Computed values

formula; symmetry; theory; result
Y3MnAlS7; P63; r2SCAN and HSE06; "longitudinal e_max 1.14 C/m²; maximum longitudinal piezoelectric strain constant 13.5 pC/N; max. piezo charge constant d (shear mode) 12.6 pC/N; absolute hydrostatic piezoelectric constant dh 7.7 pC/N; maximum longitudinal piezoelectric voltage coefficient 83.8 mV m/N; maximum thickness-mode electromechanical coupling coefficient k_t² 8.0 %"
TaAlO4; Pnc2; r2SCAN; "longitudinal e_max 1.19 C/m²; maximum longitudinal piezoelectric strain constant 6.9 pC/N; max. piezo charge constant d (shear mode) 16.3 pC/N; absolute hydrostatic piezoelectric constant dh 2.1 pC/N; maximum longitudinal piezoelectric voltage coefficient 34.5 mV m/N; maximum thickness-mode electromechanical coupling coefficient k_t² 2.4 %"
SnInAsSe; P3m1; r2SCAN+rVV10 and r2SCAN; "longitudinal e_max 0.09 C/m²; maximum longitudinal piezoelectric strain constant 6.8 pC/N; max. piezo charge constant d (shear mode) 7.5 pC/N; absolute hydrostatic piezoelectric constant dh 1.6 pC/N; maximum longitudinal piezoelectric voltage coefficient 61.3 mV m/N; maximum thickness-mode electromechanical coupling coefficient k_t² 0.3 %"
Sr3CaSn4O12; Pm; r2SCAN; "longitudinal e_max 0.17 C/m²; maximum longitudinal piezoelectric strain constant 1.1 pC/N; max. piezo charge constant d (shear mode) 2.0 pC/N; absolute hydrostatic piezoelectric constant dh 0.1 pC/N; maximum longitudinal piezoelectric voltage coefficient 8.2 mV m/N; maximum thickness-mode electromechanical coupling coefficient k_t² 0.1 %"
sulvanite-type TaCu3Se4; P-43m; r2SCAN; "longitudinal e_max 0.13 C/m²; maximum longitudinal piezoelectric strain constant 3.2 pC/N; max. piezo charge constant d (shear mode) 5.5 pC/N; absolute hydrostatic piezoelectric constant dh 0.0 pC/N; maximum longitudinal piezoelectric voltage coefficient 52.1 mV m/N; maximum thickness-mode electromechanical coupling coefficient k_t² 0.4 %"
SnTaV3O12; R3c; r2SCAN; "longitudinal e_max 0.67 C/m²; absolute hydrostatic piezoelectric constant dh 2.1 pC/N"
ordered CdTe0.25Se0.75; P-43m; r2SCAN+rVV10 and r2SCAN; "longitudinal e_max 0.20 C/m²; maximum longitudinal piezoelectric strain constant 5.0 pC/N; max. piezo charge constant d (shear mode) 8.6 pC/N; absolute hydrostatic piezoelectric constant dh 0.0 pC/N; maximum longitudinal piezoelectric voltage coefficient 54.2 mV m/N; maximum thickness-mode electromechanical coupling coefficient k_t² 0.6 %"
RbCaCO3F; P-62m; r2SCAN; "longitudinal e_max 0.07 C/m²; maximum longitudinal piezoelectric strain constant 1.1 pC/N; max. piezo charge constant d (shear mode) 2.2 pC/N; absolute hydrostatic piezoelectric constant dh 0.0 pC/N; maximum longitudinal piezoelectric voltage coefficient 15.0 mV m/N; maximum thickness-mode electromechanical coupling coefficient k_t² 0.1 %"
ZnN6; C2; r2SCAN; "longitudinal e_max 0.26 C/m²; maximum longitudinal piezoelectric strain constant 20.2 pC/N; maximum longitudinal piezoelectric voltage coefficient 426 mV m/N; maximum thickness-mode electromechanical coupling coefficient k_t² 5.0 %; largest effective transverse piezoelectric coefficient of a clamped film 0.37 C/m²; highest piezoelectric harvester figure of merit 3.4 GPa"
AlInMgO4; P4_122; r2SCAN; "longitudinal e_max 0.00 C/m²; maximum longitudinal piezoelectric strain constant 0.0 pC/N; max. piezo charge constant d (shear mode) 0.1 pC/N; absolute hydrostatic piezoelectric constant dh 0.0 pC/N; maximum longitudinal piezoelectric voltage coefficient 0.0 mV m/N; maximum thickness-mode electromechanical coupling coefficient k_t² 0.0 %"
In7AlP8; F-43m; r2SCAN+rVV10 and r2SCAN; "longitudinal e_max 0.05 C/m²; maximum longitudinal piezoelectric strain constant 0.5 pC/N; max. piezo charge constant d (shear mode) 0.9 pC/N; absolute hydrostatic piezoelectric constant dh 0.0 pC/N; maximum longitudinal piezoelectric voltage coefficient 5.0 mV m/N; maximum thickness-mode electromechanical coupling coefficient k_t² 0.0 %"
Ag2InGaS4; I-4; r2SCAN; "longitudinal e_max 0.35 C/m²; maximum longitudinal piezoelectric strain constant 7.7 pC/N; max. piezo charge constant d (shear mode) 16.0 pC/N; absolute hydrostatic piezoelectric constant dh 0.0 pC/N; maximum longitudinal piezoelectric voltage coefficient 87.6 mV m/N; maximum thickness-mode electromechanical coupling coefficient k_t² 1.5 %"
BiInNi2Zr2; I-42d; r2SCAN; "longitudinal e_max 0.27 C/m²; maximum longitudinal piezoelectric strain constant 2.2 pC/N; max. piezo charge constant d (shear mode) 3.8 pC/N; absolute hydrostatic piezoelectric constant dh 0.0 pC/N; maximum longitudinal piezoelectric voltage coefficient 9.1 mV m/N; maximum thickness-mode electromechanical coupling coefficient k_t² 0.2 %"
BaB4O7; Pmn2_1; r2SCAN; "longitudinal e_max 0.41 C/m²; maximum longitudinal piezoelectric strain constant 1.9 pC/N; max. piezo charge constant d (shear mode) 3.3 pC/N; absolute hydrostatic piezoelectric constant dh 1.4 pC/N; maximum longitudinal piezoelectric voltage coefficient 22.5 mV m/N; maximum thickness-mode electromechanical coupling coefficient k_t² 0.6 %"
CHKN2; P212121; r2SCAN+rVV10 and r2SCAN; "longitudinal e_max 0.12 C/m²; absolute hydrostatic piezoelectric constant dh 0.0 pC/N; maximum thickness-mode electromechanical coupling coefficient k_t² 0.8 %; largest effective transverse piezoelectric coefficient of a clamped film 0.20 C/m²; highest piezoelectric harvester figure of merit 0.68 GPa"
chalcopyrite ZnGeP2; I-42d; r2SCAN; "longitudinal e_max 0.07 C/m²; maximum longitudinal piezoelectric strain constant 0.5 pC/N; max. piezo charge constant d (shear mode) 1.4 pC/N; absolute hydrostatic piezoelectric constant dh 0.0 pC/N; maximum longitudinal piezoelectric voltage coefficient 4.9 mV m/N; maximum thickness-mode electromechanical coupling coefficient k_t² 0.0 %"